interstitial F at the coincidence interface of Pnma NiSi(010) with Ta-terminated WC-type TaN(0001), one solute atom per 1.42 nm², matched at 5:19 surface cells, rotated by 7.4°, TaN strained by 3.5% and -3% by r²SCAN (remark: not checked against measurements; an idealized interface, with no sites tried inside the TaN) => ground-state-site segregation energy from an interstitial site in bulk NiSi (negative if energetically favourable) -2.51 eV
S at the asymmetric 104° grain boundary (2 -3 5)/(-1 0 -1) in MnP-type NiSi, lowest arrangement found, 3.16 solute atoms per nm² by r²SCAN (remark: not checked against measurements; the solute changed the boundary's structure; counted from an added atom in the bulk, though it's lower there on a host's site; a lower structure may exist) => segregation energy from an interstitial site in bulk NiSi (negative if bound) (mean per solute atom) -3.33 eV